DFT results

Within r2SCAN+rVV10, NaMoAl<sub>2</sub>F<sub>6</sub> (Fm-3m) (cell parameters taken from NaMoTl<sub>2</sub>F<sub>6</sub>) is found to have a net magnetization of 0.30 μB per atom. Within r2SCAN+SOC, ZrIrPtNi (Pmmm) is found to have a net magnetization of 0.15 μB per atom. Within r2SCAN meta-GGA, CdCoOS (P4/nmm) is found to have a net magnetization of 0.65 μB per atom. Within r2SCAN meta-GGA, FePt2Hg (P4/mmm) (on the lattice of FePt2Zn) is found to have a net magnetization of 0.94 μB per atom. Within DFT-LDA, HfFe<sub>5</sub> (F-43m) (under uniaxial strain of +3.6% in the [110] direction) is found to have a net magnetization of 1.72 μB per atom. In the lab, unstrained SrRuO3 (orthorhombic) shows a saturation moment per atom of 0.28 μB (low temperature). tetragonal SRO (I4/mcm) (under uniaxial strain of -2% in the [001] direction) was studied in mBEEF, where its net magnetization equals 0.40 μB per atom. Gd<sub>2</sub>La<sub>2</sub>ON<sub>3</sub> (Pm) was studied in BEEF-vdW, where its net magnetization equals 1.75 μB per atom. VSnO2 (R-3m) was studied in r2SCAN+rVV10, where its net magnetization equals 0.50 μB per atom. Within GGA-PBEsol, RbNiAsF<sub>6</sub> (P3) is found to have a net magnetization of 0.22 μB per atom. Within LDA (VWN), MnFe<sub>2</sub>Pt<sub>3</sub> (P4/mmm) (remark: not the ground state) is found to have a net magnetization of 1.78 μB per atom. Sr2ScRuO6 (Fm-3m) (with the lattice vectors of Ba2ScRuO6) was studied in mBEEF, where its net magnetization equals 0.30 μB per atom. FeNO2F6 (Cmmm) (at 6 GPa) was studied in DFT-LDA, where its net magnetization equals 0.30 μB per atom. Within r2SCAN meta-GGA, VFe<sub>3</sub> (I4/mmm) (remark: doubtful) is found to have a net magnetization of 1.48 μB per atom. AlCo<sub>2</sub>Ni (P4/mmm) was studied in HISS (remark: doubtful: it relaxed to a cell whose proportions differ from the given one's by over 8%), where its net magnetization equals 0.75 μB per atom. Within rVV10+U, LiRuF<sub>6</sub> (R-3) is found to have a net magnetization of 0.38 μB per atom. Li<sub>2</sub>RuBr<sub>6</sub> (R-3) was studied in TM, where its net magnetization equals 0.22 μB per atom.